* the transition state of the gas-phase abstraction Al(CH3CH(CH3)O)(CH3)2 + F → Al(CH3C(CH3)O)(CH3)2 + HF, doublet path: ωB97X-D3(BJ) d(C–H) of the breaking bond 1.31 Å, Mayer bond order for the C-H bond being cleaved 0.54, distance between the F and H atoms of the bond being made 1.34 Å, Mayer bond order between the bond-forming F and H atoms 0.29
* gas-phase dissociative ionization e⁻ + CoCp(CO)(SMe2) → Co(CO)(SMe2) + Cp⁺ + 2 e⁻: PBE0-D3(BJ)//ωB97X-D3(BJ) (remark: not checked against measurements; the double hybrid and the other functionals disagree; a ground state's spin is unsure) thermochemical threshold Eth(0 K) 11.28 eV
* elementary step Ir(1,5-cyclooctadiene)(cyclopentadienyl)* → Ir(cyclo[CCHCHCHCH])(1,5-cyclooctadiene)* + H* over Ir(211), cod: 1,5-cyclooctadiene: harmonic transition-state theory on RPBE//rev-vdW-DF2 (remark: the barrier may be far too high, as the path may not begin at the reactant's lowest pose; DFT didn't follow the whole path) log10 γ at 300 °C, γ = reaction probability per gas-surface collision -6.0
* surface-bound Al(CH3)Cl2 on aluminum-terminated Ni2Al3(10-11): rev-vdW-DF2 (remark: this method missed its lab check) adsorption energy E_ads (negative = bound) -2.36 eV, ΔE_form (ref. Al(s), CH4(g), HCl(g), H2(g)) -3.90 eV
* β-Si3N4(10-10) surface with 4.5 NH2 groups and 4.5 NH groups per nm², etch step (*N)3Si(NH2) + HF(g) + HF(g) → (*N)3SiF + HF(g) + NH3(g) (HF replacing NH2, with a second HF as the proton's relay), in-plane cell area of 1.32 nm²: rev-vdW-DF2//r²SCAN+rVV10 (remark: not checked against measurements; a proton is already shared or passed in the adsorbed state) co-adsorption energy of the two reactant molecules (negative if bound) -1.92 eV
* amorphous indium gallium zinc oxide with an atomic ratio of In:Ga:Zn = 2:1:2, H atom (neighbours Zn at 1.69 Å (which has 2 O), In at 1.84 Å (4 O); nearest O at 2.78 and 2.79 Å) at an O vacancy holding one H (charge 0; as H on metal; the missing O was bonded to 2 In and 1 Zn; nearest metals Zn at 1.8 Å, In at 2.2 Å, In at 2.3 Å, Zn at 2.9 Å and Ga at 3.5 Å): r2SCAN (remark: not checked against measurements; a learned potential made the glass; it may ionize in a larger cell; this form is never the stable one in HSE06) ¹H Fermi contact hyperfine coupling 38.4 MHz, ¹H hyperfine coupling tensor principal component (smallest in magnitude) 31.9 MHz, intermediate-magnitude principal value of the ¹H hyperfine tensor 32.3 MHz, ¹H hyperfine coupling tensor principal component (largest in magnitude) 51.0 MHz
* amorphous indium gallium zinc oxide with an atomic ratio of In:Ga:Zn = 10:1:1, In atom (bonded to 5 O; 3.75 Å from the defect) at an O vacancy (charge 0; the missing O was bonded to 3 In; nearest metals In at 2.1 Å, In at 2.2 Å, In at 2.8 Å, In at 3.6 Å and In at 3.6 Å): HSE06 on r²SCAN geometries (remark: such values missed their lab check, which had only other elements; a learned potential made the glass; it may ionize in a larger cell; includes a lasting rearrangement of the glass) nuclear quadrupole interaction constant C_Q(¹¹⁵In) -179 MHz
* MgSe8Zn7 [No. 216], Bi incorporated on the Zn sublattice (Bi_Zn), ordered alloy, 4b site with 4 Se nearest neighbors at an average distance of 2.47 Å, chemical potentials set to those of the pure elements: r²SCAN with HSE06 band edges (remark: not checked against measurements) formation energy with the Fermi level at midgap 2.11 eV, energetically most favorable charge state, Fermi level halfway between VBM and CBM 1 e